{"compound": "SnS, doped with 10^18 cm⁻³ Na, grown at 500 °C with anion share 1 and 10^−2.5 bar of hydrogen, annealed at 275 °C", "method": "VASP (PBEsol)", "remark": "hydrogen from H2 or its compound with the anion, whichever gives it the lower chemical potential; an upper limit", "log10 of the compensating charge per cm³": 12}
{"compound": "Be–P in Al8Ga27In1N36", "method": "HSE06 with charge correction, and PBE+U band edges corrected to HSE06", "level above the valence edge [eV]": 1.260, "luminescence energy [eV]": 1.86}
{"compound": "IrPTe", "space_group": "No. 61", "method": "a fit to the RPA's screening (on r2SCAN's bands)", "inverse range of the screening [Å⁻¹]": 1.41}
{"compound": "isolated As atom in bulk Cu subjected to +0.8 GPa at 750 °C", "method": "PBEsol", "remark": "positive pressure is hydrostatic tension", "solute-vacancy binding energy [eV]": 0.332, "exchange barrier [eV]": 0.505, "solute's relaxation volume [Å³]": 4.65}